First-principles data

shorted capacitor of polar (Pca21) Hf0.5Zr0.5O2 (001) on Ti-ended TiN(111) and under Al(111), 8 cation planes thick, ordered alloy, rock-salt TiN and fcc Al strained to fit the film, abrupt single-domain model, polarization counted from cubic fluorite, polarized away from the top interface, at the interface that the polarization points toward; r2SCAN+rVV10 (remark: not checked against measurements; the top electrode is strained by up to 6.9%; an electrode reconstructed; the film became distorted at an interface; the film reconstructed here); 2D density of O(film)···Ti(electrode) close contacts 22.7 per nm²; shortest contact distance between film O and electrode Ti atoms 2.09 Å; ⟨d⟩ of O(film)–Ti(electrode) contacts 2.18 Å; 2D density of Hf(film)···Ti(electrode) close contacts 12.6 per nm²; shortest contact distance between film Hf and electrode Ti atoms 2.87 Å; ⟨d⟩ of Hf(film)–Ti(electrode) contacts 3.27 Å
ferroelectric Pca2_1 HfO2(001) film sandwiched between Ti-terminated TiN(111) electrodes under short-circuit conditions, 8 cation planes thick, rock-salt TiN strained to fit the film, abrupt single-domain model, polarization counted from cubic fluorite, with 1 O added for each outermost cation at its top interface, polarized away from the top interface, at the interface that the polarization points away from; r2SCAN+rVV10 (remark: not checked against measurements); 2D density of O(film)···Ti(electrode) close contacts 43.3 per nm²; shortest contact distance between film O and electrode Ti atoms 1.94 Å; ⟨d⟩ of O(film)–Ti(electrode) contacts 2.12 Å; 2D density of Hf(film)···Ti(electrode) close contacts 25.5 per nm²; shortest contact distance between film Hf and electrode Ti atoms 3.01 Å; ⟨d⟩ of Hf(film)–Ti(electrode) contacts 3.47 Å